Calculated properties

Calculations on monoclinic In6NAs5 [Cm, monoclinic] with GGA-PBEsol yield a length of lattice vector a of 7.186 angstrom, a unit-cell parameter b of 12.54 angstrom and a unit-cell edge length c of 7.192 angstrom. With r2SCAN+rVV10, we obtain for Br substituting for Se (site 1 of 3) in Pt2SSe3 [P3m1] (8.33% Br) a length of lattice vector a of 3.687 angstrom, a unit-cell edge length c of 10.57 angstrom, a ⟨d⟩ from the doped site to its 3 NNs of 2.680 angstrom and a volume change per atom of 0.437 %. With r²SCAN, we obtain for tetragonal Mg8Ga [I4/mmm, tetragonal] a length of lattice vector a of 9.360 angstrom, a unit-cell edge length c of 4.423 angstrom, a crystallographic density Dx of 2.264 g cm⁻³, an average distance from each atom to its closest neighbor of 3.049 angstrom and a separation of the closest pair of atoms of 3.027 angstrom. With r²SCAN, we obtain for arsenic on the silicon site (As_{Si}) in cubic TiIrCoSi [F-43m, cubic] (substitution level 1/8) (remark: not the ground state) a length of lattice vector a of 5.949 angstrom, a ⟨d⟩ from the doped site to its 8 NNs of 2.619 angstrom and a volume change per atom of 0.804 %. Calculations on orthorhombic TiIrO4 [Pmn2_1, orthorhombic] with r²SCAN yield a length of lattice vector a of 3.066 angstrom, a unit-cell parameter b of 9.126 angstrom and a unit-cell edge length c of 4.531 angstrom. With r²SCAN, we obtain for monoclinic Hf3Pd4Ge2Si2 [C2/m, monoclinic] a length of lattice vector a of 7.879 angstrom, a unit-cell parameter b of 13.22 angstrom and a unit-cell edge length c of 3.981 angstrom. Calculations on copper on the vanadium site (Cu_{V}) (7-fold site) in tetragonal V5Se4 [I4/m, tetragonal] (substitution level 1/15) with GGA-PBEsol yield a length of lattice vector a of 9.163 angstrom, a unit-cell edge length c of 3.321 angstrom, a ⟨d⟩ from the doped site to its 7 NNs of 2.541 angstrom and a volume change per atom of 1.028 %. Calculations on bismuth on the iron site (Bi_{Fe}) in B2 CoFe [Pm-3m, cubic] (substitution level 1/16) with r²SCAN yield a length of lattice vector a of 2.871 angstrom, a ⟨d⟩ from the doped site to its 8 NNs of 2.594 angstrom and a volume change per atom of 3.490 %.